Relaxed structures from a DFT study of Hf on Al's site next to a vacancy of Al in Al2O3 (R-3c)

They can include metastable forms and reference structures, such as a clean host or a free molecule. Learned potentials proposed many of the starting structures, and made any amorphous part.

A periodic cell (Al74HfO114, charge -2), relaxed in r2SCAN:
189
Lattice="4.7594 10.9914 -4.332 7.1392 -9.6175 -4.332 -11.8986 -1.3739 -4.332" pbc="T T T"
O -0.744 -1.486 -11.907
O 1.596 0.128 -11.938
O -0.931 1.379 -11.916
Al -0.006 -0.001 -11.071
Al 4.758 0.005 -10.866
Al 0.008 -2.731 -10.566
Al -2.379 1.372 -10.59
Al 2.372 1.368 -10.603
O 3.215 0.01 -9.855
O 5.543 1.333 -9.856
O -4.026 1.261 -9.774
O 0.705 1.275 -9.758
O -1.653 2.862 -9.756
O -1.656 5.388 -9.774
O -1.643 -5.381 -9.746
O -3.829 -4.129 -9.746
O 0.92 -4.124 -9.746
O -1.646 -2.857 -9.731
O 3.114 -2.859 -9.73
O -4.019 -1.277 -9.725
O 0.732 -1.257 -9.743
O -1.466 -0.002 -9.748
O 3.11 2.85 -9.725
O -3.844 4.108 -9.744
O 0.927 4.115 -9.743
Al -4.72 -5.532 -8.924
Al 0.009 -5.506 -8.899
Al -2.393 -1.362 -8.881
Al 2.489 -1.283 -8.917
Al 7.003 -1.314 -8.932
Al 4.784 2.602 -8.906
Al -4.756 2.707 -8.906
Al -0.003 2.744 -8.906
Al -2.392 6.892 -8.902
Al -4.758 -8.255 -8.433
Al -2.367 -4.124 -8.415
Al 2.368 -4.098 -8.435
Al -4.914 -0.132 -8.44
Al 0.006 -0.013 -8.443
Al 9.503 -0.012 -8.428
Al -2.39 4.122 -8.429
Al 2.405 4.11 -8.422
Al -4.735 8.276 -8.369
O -0.937 -9.608 -7.575
O -3.124 -8.346 -7.573
O -5.485 -6.755 -7.596
O -0.707 -6.76 -7.568
O -3.263 -5.527 -7.588
O 1.467 -5.484 -7.583
O -5.339 -4.25 -7.551
O -0.724 -4.241 -7.576
O 4.029 -4.25 -7.606
O -3.077 -2.652 -7.555
O 1.633 -2.639 -7.578
O 6.434 -2.649 -7.637
O -0.92 -1.371 -7.574
O 8.624 -1.383 -7.572
O -3.138 -0.132 -7.581
O 1.633 -0.107 -7.608
O -5.499 1.457 -7.611
O -0.741 1.477 -7.593
O 8.802 1.489 -7.59
O -3.304 2.737 -7.591
O 1.445 2.754 -7.587
O 6.225 2.766 -7.61
O -5.486 4.004 -7.582
O -0.736 4.003 -7.593
O 4.029 4.019 -7.563
O 8.786 4.017 -7.594
O -7.858 5.61 -7.574
O -3.117 5.59 -7.584
O 1.66 5.595 -7.58
O -0.914 6.822 -7.629
O -5.687 6.88 -7.568
O -3.103 8.113 -7.579
O -5.655 -1.478 -7.51
O 3.832 -1.374 -7.5
O 6.433 -0.099 -7.511
O 4.025 1.496 -7.488
Al 4.796 -2.797 -6.845
Al -2.398 1.349 -6.763
Al 7.168 1.424 -6.758
Al 0.002 5.493 -6.752
Al -7.138 -6.881 -6.739
Al -2.356 -6.889 -6.733
Al 2.378 -6.87 -6.749
Al -0.009 -2.757 -6.741
Al 9.541 -2.759 -6.74
Al -4.7 -2.722 -6.657
Al -7.138 1.397 -6.715
Al 2.327 1.383 -6.744
Al -4.761 5.496 -6.739
Al 4.747 5.502 -6.738
Al 4.759 0.028 -6.593
Al -7.162 -1.31 -6.366
Al 2.379 -9.609 -6.278
Al 4.77 -5.512 -6.273
Al 2.329 -1.397 -6.287
Al 7.233 -1.365 -6.307
Al -9.504 2.738 -6.26
Al -4.757 2.739 -6.264
Al -0.012 2.744 -6.259
Al 4.739 2.795 -6.254
Al -2.378 6.866 -6.28
Al -4.724 -5.509 -6.239
Al 0.006 -5.514 -6.244
Al -2.366 -1.368 -6.249
Al 2.363 6.871 -6.237
Al 7.124 6.863 -6.235
O 5.505 -1.44 -5.641
O 5.679 1.36 -5.552
O 5.538 -4.025 -5.479
O 3.122 0.104 -5.544
O -1.62 8.274 -5.53
O 3.129 -8.117 -5.434
O 0.927 -6.873 -5.415
O 5.687 -6.868 -5.422
O -1.646 -5.609 -5.408
O 3.116 -5.596 -5.421
O 7.88 -5.617 -5.428
O -8.829 -4.03 -5.379
O -4.009 -4.021 -5.395
O 0.718 -4.016 -5.407
O -6.223 -2.763 -5.427
O -1.455 -2.751 -5.404
O 3.246 -2.776 -5.441
O -8.825 -1.478 -5.357
O -3.993 -1.494 -5.376
O 0.715 -1.485 -5.409
O -6.402 0.124 -5.405
O -1.642 0.114 -5.417
O -8.602 1.419 -5.362
O -3.833 1.364 -5.429
O 0.916 1.375 -5.434
O -6.4 2.648 -5.425
O -1.658 2.63 -5.428
O 3.108 2.646 -5.393
O -4.033 4.228 -5.425
O 0.732 4.227 -5.425
O 5.492 4.244 -5.41
O -1.459 5.47 -5.44
O 3.297 5.496 -5.405
O 0.723 6.76 -5.423
O 5.477 6.761 -5.404
O 3.107 8.355 -5.409
O 0.918 9.624 -5.402
Al 4.755 -8.237 -4.579
Al -2.377 -4.126 -4.554
Al 2.354 -4.14 -4.564
Al -9.506 0.008 -4.562
Al -4.773 -0.012 -4.571
Al 0.017 0.023 -4.571
Al -2.378 4.115 -4.594
Al 2.376 4.101 -4.558
Al 4.752 8.25 -4.552
Al 2.362 -6.872 -4.114
Al -4.787 -2.744 -4.052
Al -0.01 -2.738 -4.084
Al -7.136 1.343 -4.07
Al 2.533 1.313 -4.094
Al -2.386 1.371 -4.105
Al 0.019 5.502 -4.127
Al 4.763 5.497 -4.087
Hf 4.784 -2.468 -4.039
O -5.478 -1.255 -3.256
O 1.437 0.015 -3.26
O -5.455 1.294 -3.295
O -0.74 1.274 -3.255
O -3.103 2.862 -3.259
O 1.666 2.853 -3.257
O -0.911 4.116 -3.274
O 1.639 -5.384 -3.248
O -0.927 -4.116 -3.24
O 3.811 -4.145 -3.233
O -3.112 -2.866 -3.233
O 1.627 -2.861 -3.229
O -0.741 -1.255 -3.246
O -3.288 0.005 -3.249
O 3.843 4.149 -3.234
O 1.654 5.384 -3.249
O 3.824 -1.16 -3.086
O 4.003 1.363 -3.124
Al -2.391 -1.375 -2.403
Al 0.026 2.75 -2.434
Al 2.265 -1.349 -2.309
Al -0.028 0.027 -1.928
O 0.872 -1.362 -1.073
O -1.659 -0.105 -1.084
O 0.724 1.497 -1.09
